- TaTiCN (Pmn21, #31): revTPSS (remark: doubtful: it includes the strain energy of another functional's geometry) formation energy per atom -1.09 eV per atom
- YCu4Zn2 (I4/mmm): MS0 (remark: doubtful: it includes the strain energy of another functional's geometry) formation energy per atom -0.26 eV per atom
- Au2CuSbS4 (I-42m): PBEsol formation energy per atom -0.04 eV per atom
- K2Na2SeTe (P4mm, #99): PBEsol formation energy per atom -1.03 eV per atom
- PbZn3STe3 (R3m, #160): LDA formation energy per atom -0.37 eV per atom
- LuHBr2 (P63/mmc): MS-PBEl (remark: doubtful: it includes the strain energy of another functional's geometry) formation energy per atom -1.45 eV per atom
- TiW2O8 (P-3m1): N12 (remark: doubtful: it includes the strain energy of another functional's geometry) formation energy per atom -2.28 eV per atom
- K2Pt3Se4 (Fmmm, #69): HSE06 formation energy per atom -0.84 eV per atom
- MgSc2Ta (Cmmm): BEEF-vdW formation energy per atom 0.05 eV per atom
- YTlGeBr6 (P312): r²SCAN+SOC formation energy per atom -1.47 eV per atom
- Ca2MgNAs (P4/mmm): PET-OMat-S (machine-learned potential) formation energy per atom -0.99 eV per atom
- TiTaWPt (P4mm, #99): PBEsol formation energy per atom -0.44 eV per atom